Simulation summary

Al5BiAs2Se3 [Pmm2] was studied in PBEsol, where its hole mass (harmonic mean over directions) equals 0.206 m_e, its shear modulus (Hill average) equals 21.82 GPa, its Young's modulus (Hill average) equals 56.13 GPa, its highest zone-centre vibration of the computed cell equals 401.7 cm⁻¹, its energy of mixing from Al5As3Se3 and Al5Bi3Se3 in the Pmm2 structure equals 16.32 meV/atom and its Poisson's ratio (Hill average) equals 0.286.
WLuN3 [P2_1/m] was studied in LDA, where its hole mass (harmonic mean over directions) equals 0.661 m_e.
ordered Mg0.5Zn0.5Se [I-42d] was studied in PBEsol, where its hole mass (harmonic mean over directions) equals 0.350 m_e, its shear modulus (Hill average) equals 20.08 GPa, its Young's modulus (Hill average) equals 53.79 GPa, its energy relative to the P-4m2 structure equals -5.07 meV/atom and its Poisson's ratio (Hill average) equals 0.339.
Within r2SCAN, SrPbAlNbO6 [F-43m] is found to have a hole mass (harmonic mean over directions) of 0.957 m_e and a highest zone-centre vibration of the computed cell of 831.2 cm⁻¹.
TiAg4GeS6 [P1] was studied in optPBE-vdW (remark: doubtful), where its hole mass (harmonic mean over directions) equals 2.755 m_e.
LiIBr2 [R-3m] was studied in r2SCAN, where its hole mass (harmonic mean over directions) equals 1.061 m_e.
Within MGGAC, Sc2Mg2S2Se3 [P-3m1] is found to have a hole mass (harmonic mean over directions) of 0.807 m_e.
ordered Si0.3Ge0.7 [R3m] was studied in PBEsol (remark: doubtful: the gap is so narrow that the bands may be inverted), where its hole mass (harmonic mean over directions) equals 0.077 m_e.
Sr4AsSe2I [P2/m] was studied in PBEsol, where its hole mass (harmonic mean over directions) equals 0.381 m_e, its shear modulus (Hill average) equals 24.14 GPa, its Young's modulus (Hill average) equals 59.94 GPa, its highest zone-centre vibration of the computed cell equals 167.4 cm⁻¹, its Poisson's ratio (Hill average) equals 0.241 and its longitudinal speed of sound in a polycrystal equals 3.905 km/s.
Within PBEsol, HfNa2Cl2Br4 [C2/m] (remark: doubtful) is found to have a hole mass (harmonic mean over directions) of 2.790 m_e.
Cs2TeBr4I2 [C2/m] was studied in optB86b-vdW, where its hole mass (harmonic mean over directions) equals 1.235 m_e.
Within LDA, In3GaSeS3 [Pm] is found to have a hole mass (harmonic mean over directions) of 0.591 m_e.
Within TASK, PtSn2Zr2S10 [P-3m1] is found to have a hole mass (harmonic mean over directions) of 2.023 m_e.
Within optB88-vdW, CdPb4Te5 [I4/mmm] (remark: doubtful: the gap is so narrow that the bands may be inverted) is found to have a hole mass (harmonic mean over directions) of 0.167 m_e.
Within SOGGA11, GaAlSrSe4 [Ama2] is found to have a hole mass (harmonic mean over directions) of 0.837 m_e.
Within PBEsol, Cd3BeS2Se2 [R3m] is found to have a hole mass (harmonic mean over directions) of 0.309 m_e, a shear modulus (Hill average) of 18.81 GPa, a Young's modulus (Hill average) of 51.09 GPa, an elastic constant C11 of 82.99 GPa and an elastic constant C12 of 43.71 GPa.
Within LAK, SnAl2PbO6 [Amm2] (remark: doubtful) is found to have a hole mass (harmonic mean over directions) of 1.274 m_e.
Within vdW-DF2, Nb2PbO6 [C2/m] (remark: doubtful) is found to have a hole mass (harmonic mean over directions) of 0.809 m_e.
Within HSE06, Pb3CdSe2STe [Cm] (remark: doubtful) is found to have a hole mass (harmonic mean over directions) of 0.616 m_e.
Within LDA, ScYNaKTe4 [P2/m] is found to have a hole mass (harmonic mean over directions) of 0.268 m_e.
Within PBEsol, Cs5HF4 [C2/m] is found to have a hole mass (harmonic mean over directions) of 0.330 m_e.
Mg2GeSe4 [I-42m] was studied in PBEsol (remark: doubtful), where its hole mass (harmonic mean over directions) equals 1.224 m_e.
Within vdW-DF3-opt2, InZn2AgSe4 [I-42m] is found to have a hole mass (harmonic mean over directions) of 0.109 m_e.
Al4BAs5 [R3m] was studied in LDA, where its hole mass (harmonic mean over directions) equals 0.203 m_e.
ordered Sr0.5Ca0.5ScPO [Pm] was studied in PBEsol, where its hole mass (harmonic mean over directions) equals 0.550 m_e, its shear modulus (Hill average) equals 9.47 GPa, its Young's modulus (Hill average) equals 26.88 GPa, its highest zone-centre vibration of the computed cell equals 582.7 cm⁻¹, its Poisson's ratio (Hill average) equals 0.419 and its longitudinal speed of sound in a polycrystal equals 4.805 km/s.
Within PBEsol, PbNaCsF6 [P312] (remark: doubtful) is found to have a hole mass (harmonic mean over directions) of 3.860 m_e.
Within r2SCAN, BaN6 [Fddd] (remark: doubtful) is found to have a hole mass (harmonic mean over directions) of 4.302 m_e.
Within PBEsol, Sb2SiO5 [Cmc2_1] is found to have a hole mass (harmonic mean over directions) of 1.862 m_e, a shear modulus (Hill average) of 40.75 GPa, a Young's modulus (Hill average) of 104.1 GPa, a Poisson's ratio (Hill average) of 0.277 and a longitudinal speed of sound in a polycrystal of 4.931 km/s.
ZnSrSeO5 [C2/c] was studied in PBEsol, where its hole mass (harmonic mean over directions) equals 1.973 m_e.
Sn3Pb3Se4S2 [P1] was studied in r2SCAN+rVV10, where its hole mass (harmonic mean over directions) equals 0.374 m_e, its highest zone-centre vibration of the computed cell equals 212.3 cm⁻¹ and its energy of mixing from PbSnSe2 and PbSnS2 in the R3m structure equals 3.521 meV/atom.
Within v2-sregTM, BiYLi2Te4 [P2/m] is found to have a hole mass (harmonic mean over directions) of 0.301 m_e.
TlCaSeI [R3m] was studied in r2SCAN, where its hole mass (harmonic mean over directions) equals 0.470 m_e.